crystal & symmetry & case & method & E_form [eV] \\
\hline
Ta₃Mo & Pmma, no. 51 & neutral vacancy on the tantalum sublattice (site 1 of 3), in the molybdenum-rich limit, using a cell of 32 atoms & SevenNet-0 (machine-learned potential) & 2.59 \\
Tl₄ZrTe₄ & C2/m, no. 12 & neutral oxygen in an interstitial position, supercell size: 27 atoms, reference: pure elements & r2SCAN & -2.04 \\
Zn6S5Se & C2 & neutral S vacancy (site 3 of 3), 36-atom cell, from the pure elements & r2SCAN+D4 & 4.17 \\
Hf₃GaN₂ & P6₃/mmc, no. 194 & neutral boron in an interstitial position, supercell size: 48 atoms, reference: pure elements & PET-MAD-S 1.6 (machine-learned potential) & 0.15 \\